Simulation summary

| Formula | Space group | Case | Theory | Remark | Result | measured |
|---|---|---|---|---|---|---|
| Ca3MgAsSe2Cl | Immm | - | MVS | - | theoretical energy gap 2.22 eV | - |
| Nb2Ni3RhAl6 | I4mm | at 10 GPa | SG4 | - | theoretical energy gap 0.00 eV | - |
| LuCuO2 | P63/mmc | - | optB88-vdW | doubtful | hole effective mass mh* harmonically averaged over directions 1.418 m₀ | - |
| trigonal As2 Pd2 Y1 | P-3m1 | - | DFT (PBEsol) | - | cell volume per atom 19.1 Å³/atom | - |
| tetragonal Mo3 Pt2 W3 | P-4m2 | - | r2SCAN+SOC | - | electronic density of states near the Fermi level (within about 0.2 eV) 0.750 states/eV per atom | - |
| orthorhombic Cu2 La4 Li1 Si4 Zn1 | Imm2 | - | r2SCAN meta-GGA | - | enthalpy of formation -0.65 eV per atom | - |
| cubic Au1 S8 Sc5 | F-43m | - | r2SCAN+SOC | - | enthalpy of formation -1.93 eV per atom | - |
| trigonal S5 Se1 Sn2 Zr1 | P3m1 | -0.8% equibiaxial strain in (0001) | r2SCAN+D3(BJ) | - | minimum optical phonon frequency ω_min at the Γ point (imaginary modes negative) 21.24 1/cm | - |
| MoO3 | P63 | +1.2% biaxial strain in the (10-10) plane | DFT (PBEsol) | - | minimum optical phonon frequency ω_min at the Γ point (imaginary modes negative) 150.2 1/cm; orientationally averaged electronic relative permittivity εr,∞ 6.362; long-wavelength index of refraction (isotropic average) 2.522 | unstrained MoO3 (Pnma): electronic permittivity = 5.31, refractive index = 2.3 |
| trigonal Al1 As2 In5 Sb4 | P3m1 | - | PET-OMat-S (machine-learned potential) | - | cell volume per atom 33.1 Å³/atom | - |
| tetragonal Ag2 Al1 | I4/mmm | - | r2SCAN+SOC | doubtful: it relaxed to a cell whose proportions differ from the given one's by over 8% | cell volume per atom 16.4 Å³/atom | - |
| monoclinic Br6 Th1 Zn1 | C2/m | - | HSE06+D3(BJ) | - | cell volume per atom 30.7 Å³/atom | - |